DFT results

Compound; Symmetry; Method; Remark; Result; experiment
germanium telluride (GeTe); #31; TASK; -; calculated band gap 0.81 eV; GeTe (R3m): optical gap = 0.8 eV (crystalline, approximate absorption edge, probably Burstein-shifted above the true gap)
ordered Sn₀.₅Ge₁.₅Pb₃; #119; GGA-PBEsol; -; bulk modulus 37 GPa; -
VFeInBr₆; #149; GGA-PBEsol; not the ground state; "elastic constant C13 11.19 GPa; elastic constant C33 14.10 GPa; elastic constant C44 8.66 GPa; largest spin moment on one atom 3.529 μB; Poisson's ratio (Hill average) 0.284; longitudinal speed of sound in a polycrystal 2.513 km/s"; -
Zn₂MgSeTe₂; #156; MS-PBEl; -; volume 28.6 Å³ per atom; -